CH3-Si(111) (every atop Si site bearing one CH3), etch step (*Si)3Si(CH3) + HF(g) + H2O(g) → (*Si)2SiF(CH3) + *SiH + H2O(g) (HF breaking the Si-Si back bond, with H2O as the proton's relay), 1.15 nm² cell | r2SCAN+rVV10 (remark: its k-points omit Γ, so the gap may be too wide) | calculated electronic band gap of the thin slab prior to the step, with surface states included: 1.38 eV | calculated thin-slab bandgap (transition state, surface states included): 1.38 eV | calculated post-step slab gap (thin slab, incl. surface states, free of gaseous products): 1.46 eV